First-principles data

| Crystal | Space group | Case | Functional | Remark | Result |
|---|---|---|---|---|---|
| an isolated pair of neutral Be and Pt atoms | - | lowest electronic state found, relative to the separate atoms | scalar-relativistic Hartree-Fock | not checked against measurements | interatomic potential at 0.45 Å 685.3 eV; interatomic potential at 0.5 Å 500.9 eV; interatomic potential at 0.6 Å 283.1 eV |
| Ru(0001) with 1.0 O per nm² on its terrace | - | etch step *RuO3 + *O → RuO4(g) (the Ru is an adatom, and takes O from the terrace), 1.01 nm² cell | transition-state theory on r2SCAN+rVV10 | not checked against measurements; a higher saddle may lie on the way; the products lie above the transition state; the saddle may be that of another motion | base-10 logarithm of the rate constant over the barrier, in s⁻¹, at 25 °C -3.1; base-10 logarithm of the rate constant over the barrier, in s⁻¹, at 250 °C 3.9; base-10 logarithm of the rate constant over the barrier, in s⁻¹, at 600 °C 7.7 |
| bare Cu(111) slab | - | MoCl5 adsorbed on a full inhibitor layer of acetylacetone (enol) (bound by Hacac → C5H7O2* + ½ H2; 2.7 per nm²), cell footprint 1.48 nm² | transition-state theory on r2SCAN+rVV10 | not checked against measurements; the inhibitors move aside, over an unknown barrier; with estimated vibrations | Arrhenius activation energy of molecular desorption at 400 °C 4.20 eV; log10 of the pre-exponential for desorption of the adsorbed molecule without reaction, in s⁻¹, at 400 °C 17.7; lg(k$_{des}$/s⁻¹), molecular desorption, T = 250 °C -22.8; lg(k$_{des}$/s⁻¹), molecular desorption, T = 400 °C -13.8; lg(k$_{des}$/s⁻¹), molecular desorption, T = 550 °C -8.0 |
| gaseous GeH(OH)3 | - | name: trihydroxygermane | binary-encounter-Bethe (BEB) theory on Hartree-Fock orbitals with an ωB97M-V threshold | not checked against measurements | total EI cross section (100 eV) 8.13 Å²; total EI cross section (200 eV) 6.90 Å²; total EI cross section (500 eV) 4.26 Å²; total EI cross section (1000 eV) 2.64 Å² |
| a-InGaZnO$_4$ (cooling rate 270 K/ps) | - | In atom (neighbours O at 2.09, 2.11, 2.13, 2.15 and 2.25 Å; nearest metal Ga at 2.97 Å; 2.03 Å from the defect) at an O vacancy (charge +1; the missing O was bonded to 2 In and 1 Ga; nearest metals Ga at 1.8 Å, In at 2.0 Å, In at 2.5 Å, Ga at 3.5 Å and In at 3.5 Å) | r²SCAN | a learned potential made the glass; this form is never the stable one in HSE06 | integrated s spin density within the atom's PAW sphere 0.013 electrons; p component of the local spin magnetization in the PAW sphere 0.017 electrons; d contribution to the atomic spin moment inside the PAW sphere 0.007 electrons |
| scission by HF(aq) with H$_3$PO$_4$(aq) of the Si–N bond in the Si(NHSiH$_3$)$_3$-NH$_2$ cluster model of SiN_x | - | microsolvated by 3 additional H2O, c(preassociated etchant) = 1 mol/L, associative path | ωB97M-V/SMD//B3LYP-D4 | this method missed its lab check | free energy of the pre-reaction complex with respect to the isolated reactants at 25 °C -7.9 kJ/mol; Gibbs free energy of the first transition state (Si-O bond formation) relative to the separated reactants at 25 °C 9.7 kJ/mol; relative Gibbs energy of intermediate 1 (adduct, 25 °C, separated reactants = 0) -10.0 kJ/mol; Gibbs free energy change from the isolated reactants to the second transition state (hydrogen transfer) at 25 °C -3.8 kJ/mol; Gibbs energy ΔG of the 2nd intermediate (addition complex) relative to the infinitely separated reactants at 25 °C -25.4 kJ/mol; relative Gibbs energy of transition state 3 (Si-F formation and 2 H transfers, separated reactants = 0, 25 °C) 14.2 kJ/mol |
| cubic aluminum phosphide | F-43m | interstitial He at the intrinsic stacking fault on (111), charge q = 0, vs. its ground-state bulk site | PBEsol on rescaled r2SCAN geometries (VASP) | not checked against measurements | site energy at 1.7 Å from the fault center toward the anion face, next to 3 Al and 3 P -0.188 eV |
| aqueous conversion of [LaF(H2O)8]²⁺ (capped square antiprismatic, singlet) to [LaF(H2O)6]²⁺ (capped trigonal prismatic, singlet) | - | liquid water as the balancing species | r2SCAN-D4/SMD//B3LYP-D4 with no outer waters | not checked against measurements | standard free energy change ΔG° at 25 °C 0.9 kJ/mol |
| BH$_3$/NiSi(010), clean surface, Pnma setting (b shortest) | - | coverage 0.89 × 10¹⁴ cm⁻², molecular state | rev-vdW-DF2 | not checked against measurements; may include a relaxation of the slab itself; the thin slab distorts; the surface is metastable, as it has a lower form | ΔE$_{ads}$ relative to ½ B$_2$H$_6$(g) -0.75 eV |
| beta-silicon nitride | P6$_3$/m | $\mathrm{C_{Si}}$–$\mathrm{O_{i}}$ center, charge -2, C1 symmetry, local vibrational mode: the 2nd highest of 2 found about its light atoms | RPBE at r2SCAN's lattice | further local modes may be missing; may lie within the host's longitudinal optical band | harmonic wavenumber 1121 cm-1 |
| reaction Mo(NH2)(Cp)* + H* → Mo(NH2)* + CpH* on Mo/N-terminated β-Mo2N(001) | - | - | optB88-vdW//rev-vdW-DF2 | this method puts whole depositions too far uphill | ΔE$_{rxn}$ (species adsorbed separately) 0.68 eV |
| P42/nmc Hf$_{0.25}$Zr$_{0.75}$O$_2$ containing 1.56% uncompensated V_O per O site | - | zero pressure, one Zr$_{24}$Hf$_8$O$_{63}$ SQS | r2SCAN+rVV10 | - | effective coordination number of Hf 6.6; mean bond length at Hf sites 2.141 angstrom; effective coordination number of Zr 6.6; mean bond length at Zr sites 2.155 angstrom; effective coordination number of O 3.3; mean bond length at O sites 2.151 angstrom |